Simulation summary

Calculations on Ca2Y2O5 in P-1 with DFT-r2SCAN yield a calculated bandgap energy of 4.5 eV.